Computed values

(010)-oriented double perovskite TiLa2MgO6 surface, 8.4 Å thick layer by DFT (PBEsol) => mean nearest-neighbour distance 2.017 Å, separation of the film's two opposite outermost atomic planes 7.455 Å, closest atom–atom distance 1.834 Å
(110)-oriented CrW2NbP2 surface [#99], 6.8 Å thick layer by DFT (PBE) (remark: doubtful) => mean nearest-neighbour distance 2.425 Å, separation of the film's two opposite outermost atomic planes 5.554 Å, closest atom–atom distance 2.323 Å
(100)-oriented InSc2Y2N5 surface [#12], 9.5 Å thick layer by DFT (PBEsol) => mean nearest-neighbour distance 2.110 Å, separation of the film's two opposite outermost atomic planes 8.178 Å, closest atom–atom distance 2.009 Å
(100)-oriented platinum digermanide surface [#58], 14.6 Å thick layer by DFT (PBE) => mean nearest-neighbour distance 2.498 Å, separation of the film's two opposite outermost atomic planes 13.73 Å, closest atom–atom distance 2.460 Å